Simulation summary

Q: What does r2SCAN give for rhombohedral Ca-Sc-Al compound Ca3ScAl8 (R3m, No. 160)?
A: The formation energy per atom is -0.38 eV atom⁻¹.

Q: What does r²SCAN+rVV10 give for orthorhombic La-In-Bi compound La5In2Bi2 (Cmce, No. 64)?
A: The formation energy per atom is -0.90 eV atom⁻¹.

Task: estimate the r2SCAN result for orthorhombic lithium copper hydride Li3CuH4 (Pmn2_1, No. 31).
Answer: formation energy per atom -0.35 eV atom⁻¹

Task: estimate the r2SCAN result for Pd3Pt4Au2 (P3m1).
Answer: formation energy per atom 0.04 eV atom⁻¹

Task: estimate the r2SCAN result for triclinic gold gallium antimonide Au5Ga2Sb2 (P-1, No. 2).
Answer: formation energy per atom -0.06 eV atom⁻¹

Task: estimate the r2SCAN result for hexagonal scandium copper carbide Sc3CuC2 (P6_3/mmc, No. 194).
Answer: formation energy per atom -0.42 eV atom⁻¹

Q: What does r2SCAN give for rhombohedral lanthanum nickel indium boride La4Ni2InB6 (R-3m, No. 166)?
A: The formation energy per atom is -0.53 eV atom⁻¹.

Q: What does r2SCAN give for orthorhombic Sc-Hf-Al compound Sc3Hf2Al3 (Immm, No. 71)?
A: The formation energy per atom is -0.32 eV atom⁻¹.